1. gas-phase reaction SnH2(OH2) → SnH2 + H2O: a collision-limit estimate on ωB97M(2)//PBE0-D3(BJ) (remark: not checked against measurements) log₁₀ of the upper-bound high-pressure-limit rate coefficient in s⁻¹ at 200 °C 10.6, log₁₀ of the upper-bound high-pressure-limit rate coefficient in s⁻¹ at 300 °C 11.5, log₁₀ of the upper-bound high-pressure-limit rate coefficient in s⁻¹ at 400 °C 12.1
2. gas-phase reaction Rh(hfac)(CO)2 → Rh(CO)2 + hfac, hfac: hexafluoroacetylacetonato: a collision-limit estimate on CCSD(T)//PBE0-D3(BJ) (remark: not checked against measurements) log₁₀ of the upper-bound high-pressure-limit rate coefficient in s⁻¹ at 200 °C -27.2, log₁₀ of the upper-bound high-pressure-limit rate coefficient in s⁻¹ at 300 °C -18.6, log₁₀ of the upper-bound high-pressure-limit rate coefficient in s⁻¹ at 400 °C -12.6
3. gas-phase reaction PH2(SiH3) → PH2 + SiH3: a collision-limit estimate on ωB97M-V//PBE0-D3(BJ) (remark: not checked against measurements) log₁₀ of the upper-bound high-pressure-limit rate coefficient in s⁻¹ at 200 °C -15.6, log₁₀ of the upper-bound high-pressure-limit rate coefficient in s⁻¹ at 300 °C -9.9, log₁₀ of the upper-bound high-pressure-limit rate coefficient in s⁻¹ at 400 °C -5.8
4. gas-phase reaction SnCl3(NEtMe) → SnCl3 + NEtMe: a collision-limit estimate on r²SCAN-D4//PBE0-D3(BJ) (remark: not checked against measurements) log₁₀ of the upper-bound high-pressure-limit rate coefficient in s⁻¹ at 200 °C -3.9, log₁₀ of the upper-bound high-pressure-limit rate coefficient in s⁻¹ at 300 °C 0.2, log₁₀ of the upper-bound high-pressure-limit rate coefficient in s⁻¹ at 400 °C 3.1
5. gas-phase reaction NbCl4(OSiMe3) → NbCl4 + OSiMe3: a collision-limit estimate on r²SCAN-D4//PBE0-D3(BJ) (remark: not checked against measurements) log₁₀ of the upper-bound high-pressure-limit rate coefficient in s⁻¹ at 200 °C -23.6, log₁₀ of the upper-bound high-pressure-limit rate coefficient in s⁻¹ at 300 °C -16.1, log₁₀ of the upper-bound high-pressure-limit rate coefficient in s⁻¹ at 400 °C -10.8
6. gas-phase reaction SiH3(NHiPr) → SiH3 + NHiPr: a collision-limit estimate on ωB97M(2)//PBE0-D3(BJ) (remark: not checked against measurements) log₁₀ of the upper-bound high-pressure-limit rate coefficient in s⁻¹ at 200 °C -26.3, log₁₀ of the upper-bound high-pressure-limit rate coefficient in s⁻¹ at 300 °C -18.4, log₁₀ of the upper-bound high-pressure-limit rate coefficient in s⁻¹ at 400 °C -12.9
7. gas-phase reaction In(hfac)3 → In(hfac)2 + hfac, hfac: hexafluoroacetylacetonato: a collision-limit estimate on r²SCAN-D4//PBE0-D3(BJ) (remark: not checked against measurements) log₁₀ of the upper-bound high-pressure-limit rate coefficient in s⁻¹ at 200 °C -20.0, log₁₀ of the upper-bound high-pressure-limit rate coefficient in s⁻¹ at 300 °C -12.6, log₁₀ of the upper-bound high-pressure-limit rate coefficient in s⁻¹ at 400 °C -7.5
8. gas-phase reaction Ca(dmamp)2 → Ca(dmamp) + dmamp, dmamp: 1-dimethylamino-2-methyl-2-propoxo: a collision-limit estimate on PBE0-D3(BJ) (remark: not checked against measurements) log₁₀ of the upper-bound high-pressure-limit rate coefficient in s⁻¹ at 200 °C -26.5, log₁₀ of the upper-bound high-pressure-limit rate coefficient in s⁻¹ at 300 °C -18.3, log₁₀ of the upper-bound high-pressure-limit rate coefficient in s⁻¹ at 400 °C -12.4